{"formula": "InScTe3", "sg": "Cmc2_1, No. 36", "case": "two-dimensional crystal, 1 layer", "xc": "rVV10", "mean electron mass [m_e]": 0.28}
{"formula": "N4SiSn2", "sg": "Imma, No. 74", "xc": "DFT (LDA)", "mean electron mass [m_e]": 0.19}
{"formula": "Li4Al2Ga2Te5Se3", "sg": "P1", "xc": "MS1", "mean electron mass [m_e]": 0.51}
{"formula": "Br2S2Zr", "sg": "P-1, No. 2", "case": "two-dimensional crystal, 2 layers", "xc": "HISS", "mean electron mass [m_e]": 3.02}
{"formula": "Hf3Pt2Se10", "sg": "C2/m, No. 12", "case": "two-dimensional crystal, 2 layers", "xc": "vdW-DF-C09", "mean electron mass [m_e]": 0.68}
{"formula": "AlGaIn2Se4", "sg": "P1, No. 1", "xc": "HSE12s", "mean electron mass [m_e]": 0.18}
{"formula": "BrI5Ir2", "sg": "Cm, No. 8", "xc": "hybrid DFT (HSE06)", "remark": "doubtful", "mean electron mass [m_e]": 0.80}
{"formula": "CaOBr", "sg": "C2/m", "case": "sheet, 1 layer", "xc": "r²SCAN+D3(BJ)", "remark": "doubtful", "mean electron mass [m_e]": 0.87}